Simulation summary

Crystal & Symmetry & Case & Theory & Result \\
\hline
Ni₄SnSb & P4mm, no. 99 & - & HSE & lowest optical phonon at the zone centre (negative if imaginary) 74.60 cm⁻¹ \\
Ti₂Fe & Fd-3m, no. 227 & - & SevenNet-l3i5 (machine-learned potential) & formation energy -0.28 eV per atom \\
LiAgC₂ & P-6m2, no. 187 & under biaxial strain of -3% in the (0001) plane & GGA-PBEsol & volume 15.2 Å³ per atom \\
C₁₄H₁₆N₂S₆ & P-1, no. 2 & under an applied pressure of 4 GPa & r2SCAN+D3(BJ) & volume 9.3 Å³ per atom \\
Pb₂Zr₃O₈ & C2/m, no. 12 & under biaxial strain of +0.5% in the (010) plane & PET-MAD-S 1.6 (machine-learned potential) & volume 16.3 Å³ per atom \\
ZrTiSe3Te & Cm & - & SCAN & density of states within about 0.2 eV of the Fermi level 0.185 states/eV per atom \\
Be2Ge2P3As & C2 & - & PET-MAD-S 1.6 (machine-learned potential) & bulk modulus 79 GPa \\
TiCo4Ge3 & I4/mmm & +2.4% biaxial strain in the (001) plane & mBEEF & magnetic moment 0.47 μB per atom \\
ordered Cd₀.₅Hg₀.₅Se & P4/mmm, no. 123 & keeping the CdHgS₂ lattice & HSE & calculated band gap 0.00 eV \\
Au₂GaSn₂ & Cmc2₁, no. 36 & - & MACE-MPA-0 (machine-learned potential) & lowest optical phonon at the zone centre (negative if imaginary) 26.21 cm⁻¹ \\
CsPb₂F₅ & I4/mmm, no. 139 & - & vdW-DF3-opt2 & shear modulus (Hill average) 8.77 GPa; Young's modulus (Hill average) 24.10 GPa; elastic constant C11 91.19 GPa; elastic constant C12 43.70 GPa; elastic constant C13 7.42 GPa \\
Ag₂FeSiS₄ & Pc, no. 7 & moments alternating up-down-up-down & DFT-LDA & calculated band gap 0.00 eV \\